First-principles data

Compound	Symmetry	Theory	Remark	Energy relative to the Pna21 ordering [meV/atom]
zinc tin nitride	Cm	LDA	doubtful: it includes the strain energy of another functional's geometry	114.5